Simulation summary

Calculations on monoclinic HfO2, space group P21/c, doped with sodium (6.25% of cation sites) and containing 4.69% compensating oxygen vacancies (stress-free, one quasi-random Hf30Na2O61 cell) with r2SCAN+rVV10 yield an effective coordination number of sodium of 5.2, a mean bond length at Na sites of 2.257 Å, an effective coordination number of hafnium of 6.5, a mean bond length at Hf sites of 2.115 Å, an effective coordination number of oxygen of 3.4 and a mean bond length at O sites of 2.121 Å.